DFT results

Within PBE, BaSrHf2O6 (P4/mmm) (+2% biaxial strain in the (001) plane) is found to have a mean in-plane normal stress in the tension-positive convention of 6.623 GPa.

Within PW91, AsAlO₃ (R3m, No. 160) (remark: doubtful: it includes the strain energy of another functional's geometry) is found to have a ΔE_f of -2.0 eV/atom.

Within WC, a sheet of TeI is found to have an E_vac − E_CBM of 4.6 eV.

NiV₂ (Fm3̄m, No. 225) was studied in r²SCAN (remark: doubtful: it includes the strain energy of another functional's geometry), where its ΔE_f equals 0.5 eV/atom.

Mg4HfSiO8 (F-43m) was studied in r²SCAN, where its G_VRH equals 75.71 GPa, its Young's modulus E in the Hill approximation equals 196.7 GPa, its elastic tensor component C11 equals 245.6 GPa, its elastic tensor component C12 equals 121.8 GPa and its elastic tensor component C44 equals 86.65 GPa.

VWCN (R3m) (+2% uniaxial strain along [0001]) was studied in r²SCAN, where its cell parameter a equals 3.015 Å, its unit cell dimension c equals 15.12 Å, its mass density equals 10.92 g cm⁻³, its mean NN distance equals 2.065 Å, its shortest W–X distance (X in the first shell) equals 2.151 Å and its distance from tungsten to the furthest atom in its first coordination sphere equals 2.168 Å.

hcp Pt was studied in PBEsol, where its density of electronic states g(E) within roughly 0.2 eV on either side of the Fermi level equals 1.859 states/eV per atom and its energy relative to the face-centred cubic (fcc) structure equals 62.85 meV per atom.

Within PBE, ZrTi5N6 (C2/m) (+1.2% uniaxial strain along [100]) is found to have a distance from nitrogen to the furthest atom in its first coordination sphere of 2.233 Å and a mean transverse normal strain of -0.300 %.

PdCoSi₂ (P2₁/m, No. 11) was studied in WC, where its density of electronic states g(E) within roughly 0.2 eV on either side of the Fermi level equals 0.318 states/eV per atom.

Si₃C₂Ge (P3m1, No. 156) was studied in MACE-MPA-0 (machine-learned potential), where its elastic tensor component C44 equals 10.37 GPa.

Within PBEsol, InGa₅Sc₂N₈ (P4̄2m, No. 111) is found to have a ΔE_f of -0.7 eV/atom.

W₂PtAl₅ (P4/mmm, No. 123) was studied in PBEsol, where its mean atomic volume equals 15 Å³ per atom.

cubic AlSb was studied in r²SCAN, where its E − E_rocksalt equals -299.5 meV per atom.

SnGeSi2O8 (Immm) (at 3 GPa) was studied in mBJ, where its CBM effective mass equals 0.37 mₑ.

Within HSE06@PBE, a sheet of InSe (in-plane uniaxial ε = +0.8%, ⊥ shortest lattice translation) is found to have a computed E_gap of 1.9 eV.

Within PBE, GeSc₂Se₂Te₂ (Pmm2, No. 25) ((010) in-plane biaxial strain of +0.75%) is found to have a mean atomic volume of 27 Å³ per atom.

FePd₆In (P4/mmm, No. 123) was studied in PET-OMat-S (machine-learned potential), where its G_VRH equals 50.65 GPa, its Young's modulus E in the Hill approximation equals 136.2 GPa, its elastic tensor component C11 equals 185.7 GPa, its elastic tensor component C12 equals 123.2 GPa, its elastic tensor component C13 equals 128.1 GPa and its elastic tensor component C33 equals 184.1 GPa.

TaNbV₂Si₄ (Pmmm, No. 47) (at a pressure of 2.5 GPa) was studied in LDA, where its computed E_gap equals 0.0 eV.

Within PBE, Mn2FeNi (P4/mmm) (-2.25% uniaxial strain along [110]) is found to have a cell parameter a of 2.840 Å, a unit cell dimension c of 11.62 Å, a mass density of 7.957 g cm⁻³, a mean NN distance of 2.451 Å, a shortest Ni–X distance (X in the first shell) of 2.491 Å and a distance from nickel to the furthest atom in its first coordination sphere of 2.524 Å.

Mn₄SeTe₃ (P4mm, No. 99) was studied in rev-vdW-DF2, where its mean atomic volume equals 25 Å³ per atom.

Within BLYP, Bi₇Sb (R3m, No. 160) (-1% strain applied along the [0001] axis) (remark: doubtful: it relaxed to a cell whose proportions differ from the given one's by over 8%) is found to have a computed E_gap of 0.0 eV.

Within LDA, HInO2 (Pmn21) is found to have a CBM effective mass of 0.23 mₑ.

Within revPBE, Cs₆CoZnCl₁₀ (I4̄2m, No. 121) (-0.8% strain applied along the [110] axis) is found to have a net magnetization of 0.2 μB/atom.

Within MACE-MPA-0 (machine-learned potential), ScNbO₄ (P4̄m2, No. 115) (remark: without LO-TO splitting) is found to have a highest Γ-point phonon frequency of 613 1/cm.

In₃Al₂NP₄ (R3m, No. 160) was studied in PET-OMat-S (machine-learned potential), where its elastic tensor component C44 equals 32.48 GPa.

SiZr₂SnO₈ (Amm2, No. 38) was studied in MACE-MPA-0 (machine-learned potential) (remark: without LO-TO splitting), where its highest Γ-point phonon frequency equals 823 1/cm.

Pt₃PO₄F₃ (R3, No. 146) was studied in PBE, where its mass density equals 6.820 g cm⁻³, its mean NN distance equals 1.818 Å, its cell parameter a equals 11.52 Å, its unit cell dimension c equals 4.687 Å and its average nearest-neighbor distance at the 4-coordinate Pt site equals 2.056 Å.

KNiPS₄ (P4₂/mnm, No. 136) ((001) in-plane biaxial strain of +1%) was studied in HSEsol, where its computed E_gap equals 2.9 eV.

SnHfO4 (Pnc2) was studied in PBEsol, where its mass density equals 8.332 g cm⁻³, its mean NN distance equals 2.030 Å, its cell parameter a equals 5.208 Å, its cell length b equals 4.860 Å, its unit cell dimension c equals 5.689 Å and its average nearest-neighbor distance at the 6-coordinate Hf site equals 2.086 Å.

GdNbO₄ (I4₁/amd, No. 141) was studied in PBEsol, where its ΔE_f equals -3.2 eV/atom.

CsRbSr₂Cl₆ (Amm2, No. 38) ((001) in-plane biaxial strain of -0.5%) was studied in PET-OMAD-S+D3(BJ) (machine-learned potential), where its mean atomic volume equals 30 Å³ per atom.

Within LDA, Sn₄SSe₂Te (Pm, No. 6) is found to have a directional harmonic mean hole mass ⟨1/m_h*⟩⁻¹ of 0.253 mₑ.